wurtzite AlN with La on 8.33% of the cation sites, (0001) film at 0% biaxial strain, one quasi-random Al44La4N48 cell | r²SCAN (remark: the same calculation in r2SCAN+rVV10 missed its lab check) | thickness-mode electromechanical coupling coefficient kt² 5.9 %
calcium- and niobium-codoped wurtzite GaN, with 4.17% and 2.08% of cation sites occupied, respectively, stress-free, Ga45Ca2NbN48 SQS supercell, one configuration | HSE06 (remark: not checked against measurements) | thickness-mode electromechanical coupling coefficient kt² 2.0 %
ZnO (wurtzite), Mg content 66.7% of cation sites, (0001) film, in-plane biaxial strain -1%, a single quasi-random Mg32Zn16O48 configuration | r²SCAN+rVV10 (remark: not checked against measurements) | thickness-mode electromechanical coupling coefficient kt² 15.1 %
GaN (wurtzite), Y content 16.7% of cation sites, (0001) film, in-plane biaxial strain -3%, a single quasi-random Ga40Y8N48 configuration | r²SCAN+rVV10 (remark: not checked against measurements) | thickness-mode electromechanical coupling coefficient kt² 1.3 %
Al0.67Sc0.33N (wurtzite), Ga content 8.33% of cation sites, (0001) film, in-plane biaxial strain -1%, a single quasi-random Al28Sc16Ga4N48 configuration | r²SCAN (remark: the same calculation in r2SCAN+rVV10 missed its lab check) | thickness-mode electromechanical coupling coefficient kt² 13.1 %
wurtzite AlN with Ti on 4.17% of the cation sites and C on 4.17% of the anion sites, stress-free, one quasi-random Al46Ti2C2N46 cell | r²SCAN+rVV10 (remark: this method missed its lab check) | thickness-mode electromechanical coupling coefficient kt² 7.0 %
w-Zn0.67Mg0.33O with 8.33% Se on the anion sublattice, stress-free, Zn32Mg16O44Se4 SQS supercell, one configuration | r²SCAN (remark: not checked against measurements) | thickness-mode electromechanical coupling coefficient kt² 10.1 %
AlN (wurtzite), Y content 25% of cation sites, stress-free, Al36Y12N48 SQS supercell, one configuration | LDA (remark: the same calculation in r2SCAN+rVV10 missed its lab check) | thickness-mode electromechanical coupling coefficient kt² 13.5 %